crystal & case & functional & C$_Q$(¹¹B) [MHz] & Voronoi atomic spin population ρ [electrons] \\
\hline
h-boron nitride & B–B defect pair (BN–BN), at the measured lattice, charge -1, spin 1/2, about Cs symmetry, nucleus: B with 1 N at 1.38 Å and 2 B at 1.56 Å, 1.56 Å from the atom with the most spin & r2SCAN on HSE06 geometries & -3.47 & 0.014 \\